| Formula | Symmetry | Theory | G [GPa] | Young's modulus [GPa] | lab value |
|---|---|---|---|---|---|
| Hf2TlS4 | P2/c, monoclinic | r²SCAN | 21 | 54 | - |
| InLi2 | P6/mmm, hexagonal | r²SCAN | 26 | 62 | - |
| HfAsSe | P4/nmm | r2SCAN+rVV10 | 44 | 118 | - |
| CuSc | Pnma, orthorhombic | r²SCAN | 30 | 82 | - |
| V2Na2As2O | I4/mmm, tetragonal | r²SCAN | 37 | 94 | - |
| Al2Ga6ZnTi2Hf | Pmmm, orthorhombic | r²SCAN | 54 | 140 | - |
| hcp Rh | P63/mmc, hexagonal | r²SCAN | 111 | 294 | Rh (Fm-3m): shear modulus 153 GPa, Young's modulus 370 GPa |
| Ba3Si4C6 | P6/mmm, hexagonal | r²SCAN | 42 | 109 | - |
| Hf2Co3Ni | R-3m | r²SCAN | 78 | 203 | - |
| Cu6CaO8 | C2/m, monoclinic | r2SCAN+U+rVV10 | 40 | 106 | - |
| Au5Bi2Sb4 | P-3m1 | r2SCAN+D4 | 17 | 48 | - |
| Pd16BBi7 | P1 | r²SCAN | 18 | 52 | - |